* gaseous PdH, name: palladium monohydride: ωB97M-V//ωB97X-D3(BJ) Pd(4d) character of the hole left by vertical ionisation 38 %, H(1s) character of the hole left by vertical ionisation 35 %, Pd(5s) character of the hole left by vertical ionisation 16 %, portion of the vertically ionised orbital falling outside the shells occupied in the free atoms 11 %, r$_{rms}$ of the orbital vacated on vertical ionisation 1.5 Å
* gaseous Pd(allyl)F, name: (allyl)fluoropalladium: ωB97M-V//ωB97X-D3(BJ) Pd(4d) character of the hole left by vertical ionisation 60 %, F(2p) character of the hole left by vertical ionisation 23 %, C(2p) character of the hole left by vertical ionisation 10 %, portion of the vertically ionised orbital falling outside the shells occupied in the free atoms 5 %, r$_{rms}$ of the orbital vacated on vertical ionisation 1.4 Å